[r²SCAN] amorphous oxide with a metal composition of In:Ga:Zn = 3:2:1, 11 O atoms (those within 4 Å of the defect) at interstitial H (charge -1; as H on metal; nearest metals In at 1.8 Å, In at 2.2 Å, Ga at 3.0 Å, Zn at 3.6 Å and In at 3.7 Å) (remark: not checked against measurements; a learned potential made the glass; usually not the lowest form at this charge; includes a lasting rearrangement of the glass; without the cell's charged background, about 0.2 eV higher per unit of positive charge): average initial-state O 1s core-level binding energy shift relative to the same atoms in the defect-free structure = 0.05 eV
[r²SCAN] a-In-Ga-O (cation ratio In:Ga = 3:1), 18 O atoms (those within 4 Å of the defect) at an O vacancy holding two H (charge 0; as two H on metals; the missing O was bonded to 3 In and 1 Ga; nearest metals In at 2.1 Å, Ga at 2.2 Å, In at 2.3 Å, In at 2.4 Å and In at 3.3 Å) (remark: not checked against measurements; a learned potential made the glass): average initial-state O 1s core-level binding energy shift relative to the same atoms in the defect-free structure = 0.06 eV